Calculated properties

Formula, Space group, Case, Functional, Remark, Result
NiScGe(010), "Pnma, orthorhombic", film thickness 4.0 Å, DFT-r2SCAN, -, average nearest-neighbour interatomic distance 2.415 angstrom; slab thickness between the outermost nuclei 2.263 angstrom; min. internuclear distance 2.365 angstrom
PoBiBr, "P3m1, trigonal", "atomically thin sheet, 1 ML", r2SCAN+D3(BJ), -, average nearest-neighbour interatomic distance 3.090 angstrom; thickness t measured between outermost atomic centres 3.615 angstrom; unit-cell parameter a 4.350 angstrom
Mg3RuRh2Sn3, P-62m, "(10-10) surface, 13.0 Å film", DFT-r2SCAN, -, average nearest-neighbour interatomic distance 2.690 angstrom; slab thickness between the outermost nuclei 11.52 angstrom; min. internuclear distance 2.610 angstrom
potassium hexabromoosmate(001), "C2/m, monoclinic", film thickness 11.9 Å, DFT-HSE06, -, average nearest-neighbour interatomic distance 2.689 angstrom; slab thickness between the outermost nuclei 9.603 angstrom; min. internuclear distance 2.442 angstrom
HgCd4S4Se(010), "Cm, monoclinic", film thickness 8.3 Å, DFT-HSE06, -, average nearest-neighbour interatomic distance 2.497 angstrom; slab thickness between the outermost nuclei 6.988 angstrom; min. internuclear distance 2.463 angstrom
InRuSc2(110), "P4/mmm, tetragonal", film thickness 9.2 Å, DFT-r2SCAN, -, average nearest-neighbour interatomic distance 2.797 angstrom; slab thickness between the outermost nuclei 7.123 angstrom; min. internuclear distance 2.620 angstrom
Pd4RhSc5(101), "P4/mmm, tetragonal", film thickness 12.8 Å, DFT-r2SCAN, -, average nearest-neighbour interatomic distance 2.733 angstrom; slab thickness between the outermost nuclei 11.93 angstrom; min. internuclear distance 2.529 angstrom
zinc oxide(110), "I4/m, tetragonal", film thickness 17.4 Å, DFT-HSE06, -, average nearest-neighbour interatomic distance 1.910 angstrom; slab thickness between the outermost nuclei 15.37 angstrom; min. internuclear distance 1.887 angstrom
In3GaSe3S, Pmc21, "sheet, 1 layer", HSE06+D3, -, average nearest-neighbour interatomic distance 2.521 angstrom; thickness t measured between outermost atomic centres 5.205 angstrom; unit-cell parameter a 3.914 angstrom; cell parameter along the b axis 6.780 angstrom
Hf2AlB6, -, "(10-10) film, about 9 Å thick ({11-20} on the underlying hexagonal axes), with Ti for the outermost Hf", DFT-PBEsol, -, average nearest-neighbour interatomic distance 1.939 angstrom; thickness t measured between outermost atomic centres 7.521 angstrom; nearest-neighbour distance from a substitution site to the rest of the slab 2.379 angstrom
Pd7ZrAs2(100), "I4/mmm, tetragonal", film thickness 6.1 Å, DFT-r2SCAN, -, average nearest-neighbour interatomic distance 2.550 angstrom; slab thickness between the outermost nuclei 4.146 angstrom; min. internuclear distance 2.466 angstrom
ordered PbS0.25Se0.75(010), "C2/m, monoclinic", film thickness 6.4 Å, DFT-r2SCAN, -, average nearest-neighbour interatomic distance 2.747 angstrom; slab thickness between the outermost nuclei 4.393 angstrom; min. internuclear distance 2.539 angstrom
IrCo2Ni, -, "(11-20) film, about 8 Å thick, with Ru for the outermost Co", DFT-PBEsol, -, average nearest-neighbour interatomic distance 2.434 angstrom; thickness t measured between outermost atomic centres 6.506 angstrom; nearest-neighbour distance from a substitution site to the rest of the slab 2.434 angstrom
magnesium silicide(010), "Pnma, orthorhombic", film thickness 6.3 Å, DFT-r2SCAN, -, average nearest-neighbour interatomic distance 2.648 angstrom; slab thickness between the outermost nuclei 4.678 angstrom; min. internuclear distance 2.634 angstrom
NbMoSe2Te2, Cm, "sheet, 1 layer", r2SCAN+D3(BJ), -, average nearest-neighbour interatomic distance 2.612 angstrom; thickness t measured between outermost atomic centres 3.526 angstrom; unit-cell parameter a 3.514 angstrom; cell parameter along the b axis 6.073 angstrom
ZnCu2Zr(110), "Fm-3m, cubic", film thickness 6.5 Å, DFT-r2SCAN, -, average nearest-neighbour interatomic distance 2.611 angstrom; slab thickness between the outermost nuclei 4.542 angstrom; min. internuclear distance 2.565 angstrom
BaMgBiF, P4/nmm, "(100) surface, 9.3 Å film", DFT-HSE06, -, average nearest-neighbour interatomic distance 2.704 angstrom; slab thickness between the outermost nuclei 7.198 angstrom; min. internuclear distance 2.485 angstrom
Cr2Ti, -, "(10-10)-cut slab, ≈8 Å thick, Cr → Mo substitution at the outermost Cr sites", DFT-PBEsol, -, average nearest-neighbour interatomic distance 2.468 angstrom; thickness t measured between outermost atomic centres 7.284 angstrom; nearest-neighbour distance from a substitution site to the rest of the slab 2.447 angstrom
ZrTiMo2C4, C2/m, "(010) surface, 4.6 Å film", DFT-PBEsol, -, average nearest-neighbour interatomic distance 2.073 angstrom; slab thickness between the outermost nuclei 3.120 angstrom; min. internuclear distance 2.016 angstrom
BiSnIn2Au2(11-20), "R3m, rhombohedral", film thickness 4.6 Å, DFT-r2SCAN, -, average nearest-neighbour interatomic distance 2.797 angstrom; slab thickness between the outermost nuclei 2.775 angstrom; min. internuclear distance 2.756 angstrom
WFe5Al4, P4/mmm, "(110) surface, 8.1 Å film", DFT-r2SCAN, -, average nearest-neighbour interatomic distance 2.524 angstrom; slab thickness between the outermost nuclei 7.636 angstrom; min. internuclear distance 2.468 angstrom
MnCa5P4(010), "Cm, monoclinic", film thickness 8.1 Å, DFT-r2SCAN, not the ground state, average nearest-neighbour interatomic distance 2.638 angstrom; slab thickness between the outermost nuclei 6.410 angstrom; min. internuclear distance 2.295 angstrom
WRh3Al2, -, "(101) film, about 11 Å thick ({301} on the underlying tetragonal axes), with Ga for the outermost Al", DFT-PBEsol, -, average nearest-neighbour interatomic distance 2.530 angstrom; thickness t measured between outermost atomic centres 10.19 angstrom; nearest-neighbour distance from a substitution site to the rest of the slab 2.481 angstrom
GaAgAu2Sc4(11-20), "R-3m, rhombohedral", film thickness 11.9 Å, DFT-r2SCAN, -, average nearest-neighbour interatomic distance 2.831 angstrom; slab thickness between the outermost nuclei 10.05 angstrom; min. internuclear distance 2.706 angstrom